Simulation summary

Calculations on Al incorporated on the Zn sublattice (Al_Zn) in YZn3N3 in P6_3/mmc, No. 194 (Wyckoff position 2c (1/3, 2/3, 0.25), in equilibrium with the host's decomposition products) with r²SCAN with HSE06 band edges yield a defect formation energy with EF halfway between the VBM and CBM of 0.39 eV.
With r²SCAN with HSE06 band edges, we obtain for a S vacancy (V_S) in BiGa2S4 in P4/nnc, No. 126 (optimal growth conditions for forming the defect) a defect formation energy with EF halfway between the VBM and CBM of 1.83 eV.
Calculations on the (10-11) surface of TaFe2 in P63/mmc (ending in half a plane of Fe over 2 Fe) with r²SCAN yield an isotropic part of the surface stress tensor (positive for tension) of 2.3 N/m.
With r²SCAN, we obtain for GaGeO3(10-11) surface in P-31m, No. 162 (O termination above Ga) a surface relaxation Δz of the outer O atoms (relative to the slab center, outward positive) of 0.07 angstrom.
With HSE06, we obtain for a C interstitial neighboring Ge at a substitutional site (C_i–Ge_C) in C in Fd-3m, No. 227 (remark: shallow levels aren't counted) a highest stable charge state of 1 e.
Calculations on interstitial N in MgO in Fm-3m with HSE06 yield a (0/+1) charge transition level above the VBM of 2.33 eV, a (0/+1) charge transition level below the CBM of 4.21 eV, a (-1/0) charge transition level above the VBM of 3.86 eV and a (-1/0) charge transition level below the CBM of 2.68 eV.
With r²SCAN with HSE06 band edges, we obtain for Al incorporated on the Si sublattice (Al_Si) in K2NiF4-type Ca2SiO4 (optimal growth conditions for forming the defect) (remark: further charges may be stable) a defect formation energy with EF halfway between the VBM and CBM of -2.35 eV.
Calculations on a random substitutional alloy of CuAlSe1.25S0.75 in I-42d, No. 122 with r²SCAN yield an average volume per atom of 20.3 Å³/atom.